[RPBE//rev-vdW-DF2] CH₂NH* → CH₂N* + H* on Al/Cu-terminated θ-CuAl₂(101) (remark: not checked against measurements): reaction energy (each species adsorbed separately) = 0.37 eV
[r2SCAN+rVV10] amorphous GeS2, reaction Ge-S + HBr → Ge-Br + H-S of one molecule with one Ge-S bond, at one 2.21 Å bond picked as typical, with the attacked Ge bonded to 4 S, and the leaving S to 2 Ge at an angle of 98° to the bond (remark: this method missed its lab check on reaction energies; a learned potential made the glass; other bonds change too): reaction energy (from the free gas and the empty glass, negative if favourable) = -0.06 eV
[HSE06-D3(BJ)//r2SCAN+rVV10] bare (111)B face of InAs reconstructed with 2×2 periodicity, reaction Ga(CH3)3(g) → Ga(CH3)2* + CH3* (dissociative adsorption) at two atoms of one trimer (bare As and bare As), surface supercell of 1.92 nm² (remark: not checked against measurements; other bonds change too): reaction energy (from the separated reactants to the product) = 0.01 eV
[optB88-vdW//rev-vdW-DF2] elementary step SiH₂Cl* → SiH₂* + Cl* at the Si/Ti-terminated (0001) surface of Ti₅Si₃ (remark: not checked against measurements; the program warned about an electronic state): reaction energy (each species adsorbed separately) = -1.06 eV
[RPBE//r2SCAN+rVV10] Si(110):H (1 H per top Si), etch step F2(g) → F (on a further H) + F (on a further Si), with the surface's Si-H parted, which frees HF (the first reaction of F2 near the Si-H end group's bond of (*Si)(*SiH)2SiH), in-plane cell area of 1.25 nm² (remark: not checked against measurements): reaction energy (from the separated reactants to the product) = -6.34 eV
[RPBE//r2SCAN+rVV10] clean GaP(110), etch step (*F)(*PF)GaF2 → the surface without it + GaF3(g) (GaF3 leaving; once the site has reacted with 3 F2), cell area 1.25 nm² (remark: not checked against measurements; it's only for a move to another site): reaction energy (to the adsorbed products, before desorption) = -0.07 eV
[RPBE//rev-vdW-DF2] the reaction SiH4* → SiH3* + H* on Si-terminated IrSi(011) (axes b < a < c) precovered with 8.9 Cl per nm², 1.57 nm² cell (remark: not checked against measurements): reaction energy (each species adsorbed separately) = -0.65 eV
[rev-vdW-DF2] loss of CH₃CH(CH₂)CH₃ from adsorbed Al(CH₃CH(CH₂)CH₃)Br, giving AlBr* + CH₃CH(CH₂)CH₃* on Al-terminated D023-ZrAl₃(110) (remark: this method puts whole depositions too far uphill): reaction energy (each species adsorbed separately) = 0.43 eV
[rev-vdW-DF2] the reaction CHCHCHCHCHCH* + O* → CHCHCHCHCCH* + OH* on W(110) (remark: not checked against measurements): reaction energy (each species adsorbed separately) = 0.34 eV
[optB88-vdW//rev-vdW-DF2] EtCp + O → cyclo[C(CHCH₃)CHCHCHCH] + OH (all species adsorbed on Rh(100)) (remark: not checked against measurements): reaction energy (each species adsorbed separately) = -0.46 eV
[RPBE//r2SCAN+rVV10] AlN(000-1):H, reaction Mg(C5H5)2(g) + H* → MgC5H5* + C5H6(g) (exchange with a surface group; the molecule's C atom bonds to the surface group's H atom, and the rest of the molecule stays on the surface) at a surface N atom, 3/4 ML H, 1.00 nm² supercell (remark: not checked against measurements): reaction energy (from the separated reactants to the adsorbed products, before desorption) = 0.52 eV, desorption energy of the gaseous product = -0.25 eV
[r2SCAN on r2SCAN+rVV10 geometries] amorphous silicon oxycarbide with 9% C and no H (modelled as Si42C10O64), reaction Si-O + HBr → Si-Br + H-O of one molecule with one Si-O bond, at one 1.63 Å bond picked as typical, with the attacked Si bonded to 4 O, and the leaving O to 2 Si at an angle of 134° to the bond (remark: the same calculation in r2SCAN+rVV10 missed its lab check on reaction energies; the glass is a bond-switching model; the attacked bond doesn't fully break): reaction energy (from the free gas and the empty glass, negative if favourable) = 1.67 eV
[RPBE//rev-vdW-DF2] reaction NiH(tmeda)Cl* → Ni(tmeda)Cl* + H* on Al-terminated NiAl(100), tmeda: tetramethylethylenediamine (remark: this method puts whole depositions too far uphill): reaction energy (each species adsorbed separately) = 0.06 eV
[rev-vdW-DF2 on r2SCAN+rVV10 geometries] amorphous ZrSiO4, reaction Zr-O + NH3 → Zr-NH2 + H-O of one molecule with one Zr-O bond, at one 1.93 Å bond picked for a low transition state and for a low product, with the attacked Zr bonded to 7 O, and the leaving O to 2 Zr at an angle of 116° to the bond (remark: the same calculation in r2SCAN+rVV10 missed its lab check on reaction energies; a learned potential made the glass; other bonds change too; the search is unsure in glasses with a metal; the attacked bond doesn't fully break): reaction energy (from the free gas and the empty glass, negative if favourable) = -0.52 eV
[rev-vdW-DF2] reaction Cu(CF3C(O)CC(CF3)O)(vtms)* → Cu(vtms)* + CF3C(O)CC(CF3)O* on Al/Cu-terminated η2-CuAl(001) (axes b < c < a), vtms: vinyltrimethylsilane, SiC5H12 (remark: this method puts whole depositions too far uphill): reaction energy (each species adsorbed separately) = -0.77 eV
[optB88-vdW//rev-vdW-DF2] reaction Hf(N(CH3)2)3(NH2)* → Hf(N(CH3)2)3(NH)* + H* on Hf/N-terminated HfN(100) (remark: this method puts whole depositions too far uphill): reaction energy (each species adsorbed separately) = -0.55 eV